Simulation summary

(CH3)3CNH2* on the Mo/N-terminated β-Mo2N(001) surface | detailed balance with unit sticking on optB88-vdW//rev-vdW-DF2 (remark: the same calculation in rev-vdW-DF2 missed its lab check on binding energies) | log10(k_des/s⁻¹) at 200 °C 0.2 | log10(k_des/s⁻¹) at 300 °C 3.2 | log10(k_des/s⁻¹) at 400 °C 5.2